Crystal	Space group	System	Functional	Seebeck coefficient at 300 K (doping 1e+18 per cm³) [μV/K]	Seebeck coefficient at 300 K (doping 1e+19 per cm³) [μV/K]	Seebeck coefficient at 300 K (doping 1e+20 per cm³) [μV/K]
RbBe2F5	C2	mobile electrons	HSE06 + SOC	-424	-232	-79